Simulation summary

Q: What does PBEsol give for a neutral hydrogen interstitial defect ($\mathrm{H_{i}}$) in Ge$_{4}$Si$_{3}$ (space group I$\bar{4}$m2) (28-atom cell, Si-rich)?
A: The defect formation energy is 1.43 eV.

Task: estimate the PET-OMat-S (machine-learned potential) result for a neutral titanium vacancy defect ($\mathrm{Vac_{Ti}}$) in intermetallic Ti$_{6}$Rh$_{7}$Al$_{16}$ (space group Fm$\bar{3}$m) (29-atom cell, from the pure elements).
Answer: defect formation energy 2.14 eV

Task: estimate the PBEsol result for a neutral Sc-on-Mg antisite (next to 1 Mg, 3 Sc and 12 Zn) in Mg3ScZn8 (space group P3m1) (36-atom cell, from the pure elements).
Answer: defect formation energy -0.86 eV

Task: estimate the LDA result for a neutral S interstitial in MgS (space group Pmmn) (72-atom cell, S-rich) (remark: doubtful: it includes the strain energy of another functional's geometry).
Answer: defect formation energy 0.23 eV

Q: What does HSE06 give for neutral aluminum on the gallium site ($\mathrm{Al_{Ga}}$) (next to 4 N) in Ga$_{2}$Al$_{4}$N$_{5}$As (space group Cm) (24-atom cell, from the pure elements) (remark: doubtful: it includes the strain energy of another functional's geometry)?
A: The defect formation energy is -1.70 eV.

Task: estimate the HSE06 result for a neutral Pd-on-Te antisite (site 1 of 2) in SrPdTe (space group P-6m2) (36-atom cell, from the pure elements) (remark: doubtful: it includes the strain energy of another functional's geometry).
Answer: defect formation energy 2.77 eV

Task: estimate the HSE06 result for a neutral As-on-P antisite (site 2 of 2) in In2PAs (space group Cc) (32-atom cell, from the pure elements) (remark: doubtful: it includes the strain energy of another functional's geometry).
Answer: defect formation energy -0.04 eV

Q: What does PET-MAD-S 1.6 (machine-learned potential) give for a neutral aluminum vacancy defect ($\mathrm{Vac_{Al}}$) in intermetallic RuPtAl$_{2}$ (space group P4/mmm) (32-atom cell, from the pure elements)?
A: The defect formation energy is 3.14 eV.

Q: What does TM give for neutral scandium on the arsenic site ($\mathrm{Sc_{As}}$) in SrScAs (strontium scandium arsenide) (space group P4/nmm) (48-atom cell, from the pure elements) (remark: doubtful: it includes the strain energy of another functional's geometry)?
A: The defect formation energy is 5.03 eV.

Q: What does SevenNet-l3i5 (machine-learned potential) give for a neutral Hf-on-Co antisite in Hf5Co2Au (space group I4/mcm) (32-atom cell, from the pure elements)?
A: The defect formation energy is 2.23 eV.

Task: estimate the WC result for a neutral As vacancy (site 4 of 4) in Ga2Al3PAs4 (space group R3m) (70-atom cell, from the pure elements) (remark: doubtful: it includes the strain energy of another functional's geometry).
Answer: defect formation energy 3.67 eV

Task: estimate the PET-OMat-S+D3(BJ) (machine-learned potential) result for a neutral selenium vacancy defect ($\mathrm{Vac_{Se}}$) (site 1 of 2) in Zn$_{4}$SSe$_{2}$Te (space group I$\bar{4}$) (32-atom cell, from the pure elements).
Answer: defect formation energy 3.64 eV

Q: What does SG4 give for a neutral Nb vacancy (site 2 of 3) in Zr2Nb5C3 (space group R-3m) (40-atom cell, from the pure elements) (remark: doubtful: it includes the strain energy of another functional's geometry)?
A: The defect formation energy is 3.65 eV.

Task: estimate the PBEsol result for neutral aluminum on the gallium site ($\mathrm{Al_{Ga}}$) (site 3 of 4) in GaAlP$_{2}$ (gallium aluminum phosphide) (space group P3m1) (48-atom cell, from the pure elements).
Answer: defect formation energy -0.34 eV

Q: What does r²SCAN+SOC give for a neutral Zr vacancy (site 3 of 5) in Hf2Zr5C3N4 (space group Cm) (42-atom cell, from the pure elements) (remark: doubtful: it includes the strain energy of another functional's geometry)?
A: The defect formation energy is 3.32 eV.

Q: What does r²SCAN+rVV10 give for a neutral Ti vacancy in ZrTi2Fe3 (space group P4/mmm) (54-atom cell, from the pure elements) (remark: doubtful)?
A: The defect formation energy is 4.43 eV.

Q: What does optPBE-vdW give for a neutral tin vacancy defect ($\mathrm{Vac_{Sn}}$) in SnSi$_{3}$ (tin silicide) (space group Cm) (40-atom cell, Sn-rich) (remark: doubtful: it includes the strain energy of another functional's geometry)?
A: The defect formation energy is 1.36 eV.

Q: What does PBEsol give for neutral indium on the yttrium site ($\mathrm{In_{Y}}$) in intermetallic YAuIn (space group P31m) (27-atom cell, from the pure elements)?
A: The defect formation energy is 1.92 eV.

Q: What does PET-MAD-S 1.6 (machine-learned potential) give for a neutral silver vacancy defect ($\mathrm{Vac_{Ag}}$) (site 2 of 3) in intermetallic Pd$_{3}$Ag$_{2}$Al (space group C2/m) (36-atom cell, from the pure elements)?
A: The defect formation energy is 0.37 eV.

Q: What does MACE-MPA-0 (machine-learned potential) give for a neutral Hg vacancy in HgSb2 (space group P-3m1) (27-atom cell, Sb-rich)?
A: The defect formation energy is 0.26 eV.

Q: What does r2SCAN give for a neutral sulfur vacancy defect ($\mathrm{Vac_{S}}$) in Zr$_{5}$Sn$_{3}$S (zirconium tin sulfide) (space group P6$_{3}$/mcm) (36-atom cell, from the pure elements)?
A: The defect formation energy is 2.87 eV.

Q: What does HSE06 give for a neutral copper vacancy defect ($\mathrm{Vac_{Cu}}$) (next to 9 Cu and 3 Rh) in intermetallic RhCu$_{5}$ (space group R32) (24-atom cell, Cu-rich) (remark: doubtful: it includes the strain energy of another functional's geometry)?
A: The defect formation energy is 1.26 eV.

Q: What does HSE06 give for a neutral silicon vacancy defect ($\mathrm{Vac_{Si}}$) (site 1 of 3) in NbTi$_{5}$Si$_{6}$ (niobium titanium silicide) (space group Immm) (24-atom cell, from the pure elements) (remark: doubtful: it includes the strain energy of another functional's geometry)?
A: The defect formation energy is 2.07 eV.

Q: What does r2SCAN give for a neutral Al-on-Ti antisite (site 1 of 2) in Ti2Ir2Co2ZnAl (space group P-4m2) (32-atom cell, from the pure elements)?
A: The defect formation energy is 0.52 eV.